crystal; case; method; remark; N–N distance at the transition state (breaking bond) [angstrom]; magnitude of the imaginary vibrational wavenumber at the saddle point, slab kept rigid [cm^-1]; Q_ads^TS (Bader, net) [e]; zero-point energy correction to the forward activation energy [eV]
the reaction N2H4* → 2 NH2* on Rh(211) precovered with 1.7 (Cp) per nm²; 1.78 nm² cell; rev-vdW-DF2; the search may have missed a lower arrangement of the layer; 1.84; 382; -0.03; -0.11